With DFT-LDA, we obtain for rhombohedral B$_2$NP in R3m, #160 (-2.4% biaxial strain parallel to (0001), zero out-of-plane strain) an E(ε) − E(0) of 18.34 meV per atom and a ⟨σ$_∥$⟩ (tension positive) of -14.65 GPa.

With MACE-MPA-0 (machine-learned potential), we obtain for rhombohedral In$_2$NAs in R3m, #160 ((0001) plane strained biaxially by -0.8%) an E(ε) − E(0) of 1.051 meV per atom and a ⟨σ$_∥$⟩ (tension positive) of -0.944 GPa.

With PBE+D3(BJ), we obtain for zinc-blende BP in F$\bar{4}$3m, #216 (uniaxial strain ε = -2% along [110]) an E(ε) − E(0) of 5.737 meV per atom and a uniaxial stress σ (positive in tension) of -7.993 GPa.

Calculations on tetragonal ReMoO$_6$ in P4/mmm, #123 ((001) plane strained biaxially by -1%) with PET-MAD-S 1.6 (machine-learned potential) yield an E(ε) − E(0) of 5.519 meV per atom and a ⟨σ$_∥$⟩ (tension positive) of -6.821 GPa.

Calculations on cubic Eu$_3$FeO in Pm$\bar{3}$m, #221 ((110) plane strained biaxially by -1%) with PET-OMat-S (machine-learned potential) yield an E(ε) − E(0) of 1.398 meV per atom and a ⟨σ$_∥$⟩ (tension positive) of -0.873 GPa.

With SevenNet-0 (machine-learned potential), we obtain for orthorhombic HfVTi$_2$O$_8$ in Cmmm, #65 (uniaxial strain ε = +1.6% along [100]) an E(ε) − E(0) of 2.731 meV per atom and a uniaxial stress σ (positive in tension) of 4.837 GPa.

With PET-OMat-S (machine-learned potential), we obtain for orthorhombic CrTiHfN$_3$ in Imm2, #44 ((001) plane strained biaxially by +1%) an E(ε) − E(0) of 2.893 meV per atom and a ⟨σ$_∥$⟩ (tension positive) of 4.252 GPa.

Calculations on trigonal Al$_3$PAsSb in P3m1, #156 (uniaxial strain ε = +1% along [11$\bar{2}$0]) with DFT (PBE) yield an E(ε) − E(0) of 0.719 meV per atom and a uniaxial stress σ (positive in tension) of 0.948 GPa.